Simulation summary

- MgPd5 (Cmmm), +2.4% (001) biaxial strain, out-of-plane dimension fixed: DFT-PBEsol wavenumber of the lowest-lying optical phonon at the Brillouin zone centre (negative if imaginary) 112.6 1/cm
- ZnCdI4 (P222_1): DFT-r2SCAN wavenumber of the lowest-lying optical phonon at the Brillouin zone centre (negative if imaginary) 24.35 1/cm, average high-frequency dielectric constant 3.919, long-wavelength index of refraction (isotropic average) 1.980
- ZnRuGa (Pmmm), fixed MgRuGa cell: DFT-PBEsol wavenumber of the lowest-lying optical phonon at the Brillouin zone centre (negative if imaginary) 93.21 1/cm, λ_ep 0.268, electron mean free path at 300 K 11.89 nm
- La2PdZnAs2O2 (P-4m2), -0.8% [100] uniaxial strain: DFT-r2SCAN wavenumber of the lowest-lying optical phonon at the Brillouin zone centre (negative if imaginary) 57.15 1/cm
- AgCuGa (Cc): PET-OMat-S (machine-learned potential) wavenumber of the lowest-lying optical phonon at the Brillouin zone centre (negative if imaginary) 56.57 1/cm
- L12 TiIr3 (Pm-3m), under 20 GPa: DFT-PBEsol wavenumber of the lowest-lying optical phonon at the Brillouin zone centre (negative if imaginary) 151.2 1/cm
- CaYAsS (R3m): DFT-PBEsol wavenumber of the lowest-lying optical phonon at the Brillouin zone centre (negative if imaginary) 141.0 1/cm
- GaAl4Sb5 (Cm): DFT-r2SCAN wavenumber of the lowest-lying optical phonon at the Brillouin zone centre (negative if imaginary) 58.17 1/cm, average high-frequency dielectric constant 11.02, long-wavelength index of refraction (isotropic average) 3.320